Simulation summary

Calculations on TiPt4Pd3Si8 (Pm) with LDA yield an average DOS within approximately ±0.4 eV of the Fermi level of 0.388 states/eV per atom.
With HSE06, we obtain for titanium replacing calcium in Ca2MgAg4Al3 (P-4m2) (x_Ti = 12.5%) an average DOS within approximately ±0.4 eV of the Fermi level of 0.369 states/eV per atom.